the reaction Ru(CO)4* → Ru(CO)3* + CO* on Ru(0001) precovered with 7.9 O per nm², 1.02 nm² cell by optB88-vdW//rev-vdW-DF2 (remark: this method puts whole depositions too far uphill) -> energy change of the surface reaction, each species adsorbed on its own -0.17 eV
the reaction CH2CH2OH* → CH2CHOH* + H* on Mo(110) by optB88-vdW//rev-vdW-DF2 (remark: not checked against measurements) -> energy change of the surface reaction, each species adsorbed on its own -0.41 eV
amorphous SiO2 with 4.1 OH per nm², reaction [C2H2N3]* + Ru(tmm)(CO)3 → [C2H2N3]Ru(tmm)(CO)2* + CO (Ru(tmm)(CO)3 = tricarbonyl(trimethylenemethane)ruthenium) at a full inhibitor layer of 1,2,4-triazole (bound by triazole + OH* → C2H2N3* + H2O; 3.4 per nm²), 1.45 nm² cell by optB88-vdW//r2SCAN+rVV10 (remark: not checked against measurements; one patch of a glass that a learned potential made; the slab has a lower form) -> ΔE<sub>rxn</sub> (separated reactants → adsorbed products) 0.19 eV, overall energy change of reaction from isolated reactants to isolated products 0.41 eV